Simulation summary

alpha-Al2O3 (R-3c), germanium atom occupying an aluminum lattice site (GeAl), charge -1; GGA-PBEsol; Ge–O interatomic distance (3 closest O neighbours) 2.07 Å; Ge–O bond-stretching force constant (3 nearest O neighbours) 4.7 eV/Å²; interatomic distance r between Ge and its 4th–6th closest O atoms 2.29 Å; Ge–O stretching force constant for the 4th to 6th nearest O atoms 1.2 eV/Å²